{"compound": "orthorhombic K4Cd2PbSn intermetallic", "space_group": "Amm2, No. 38", "method": "HSE12s", "calculated band gap [eV]": 0.20}
{"compound": "orthorhombic LaZn4 intermetallic", "space_group": "Cmcm, No. 63", "system": "(110) surface, 10.6 Å slab", "method": "PBEsol", "calculated band gap [eV]": 0.00}
{"compound": "orthorhombic TiMoPt2Al4 intermetallic", "space_group": "Pmm2, No. 25", "method": "r2SCAN", "density of electronic states g(E) within roughly 0.4 eV on either side of the Fermi level [states/eV per atom]": 0.640}
{"compound": "tetragonal Y2Pd2Au intermetallic", "space_group": "P4/mbm, No. 127", "system": "(100) surface, 14.8 Å slab", "method": "rMS-RPBEl", "remark": "doubtful: it includes the strain energy of another functional's geometry", "surface energy σ [J/m²]": 1.14}
{"compound": "monoclinic PbGeAs4Te8", "space_group": "Cm, No. 8", "method": "HSE06", "remark": "doubtful: it includes the strain energy of another functional's geometry", "mixing enthalpy with respect to R3m GeAs2Te4 and R3m PbAs2Te4 [meV atom⁻¹]": -5.494}
{"compound": "orthorhombic ordered TiNiGe0.5Si0.5", "space_group": "Pmc21, No. 26", "method": "MACE-MPA-0 (machine-learned potential)", "volume [Å3/atom]": 13.7}
{"compound": "monoclinic rhodium aluminum gallium germanide Rh2AlGaGe", "space_group": "Cm, No. 8", "method": "vdW-DF-cx", "remark": "doubtful: it includes the strain energy of another functional's geometry", "mixing enthalpy with respect to P-3m1 Rh2Ga2Ge and P-3m1 Rh2Al2Ge [meV atom⁻¹]": -2.286}
{"compound": "Sn2HgS3", "space_group": "I4/mmm", "method": "PET-OMat-S (machine-learned potential)", "volume [Å3/atom]": 23.8}